Ta2MoLi (P4/mmm); HSE06; density of electronic states g(E) within roughly 0.2 eV on either side of the Fermi level 0.625 states/eV per atom; mean Fermi speed 4.717 10⁵ m/s
Mg2PbSnSe4 (P2/m), on the lattice of Mg2PbSnS4; M08-HX; calculated min. direct gap 2.701 eV
orthorhombic CuZnCl₃ (Cmc2₁); PET-MAD-S 1.6+D3(BJ) (machine-learned potential); formation energy from the elements -1.03 eV/atom
monoclinic InAlS₂ (Cc); HSE06; calculated E_g 1.45 eV
RhNiP (F-43m); PET-OMat-S (machine-learned potential); formation energy from the elements -0.64 eV/atom
hexagonal V₄GaC₂P (P-6m2); r2SCAN+D3(BJ)-ATM; atomic volume 11.3 Å³/atom
trigonal TaMo₂SiC₄ (P3m1); r2SCAN (remark: doubtful: two programs disagree under PBEsol); lattice constant c 10.15 angstrom
rhombohedral In₃Au₃AlAs₇ (R3m), on the lattice of In3Ga3AlAs7; HSE06; calculated E_g 0.00 eV
monoclinic TaMoGe₂Si₂ (C2/m); MACE-MPA-0 (machine-learned potential) (remark: without LO-TO splitting); maximum zone-center phonon frequency (no LO-TO splitting) 322 1/cm
hexagonal K₄Na₂PAs (P-6m2); PBEsol; calculated E_g 0.30 eV
tetragonal LuOs₂Si₂ (I4/mmm); PBEsol; atomic volume 16.1 Å³/atom
cubic CuGeSb (P2₁3); PBEsol (remark: without LO-TO splitting); maximum zone-center phonon frequency (no LO-TO splitting) 215 1/cm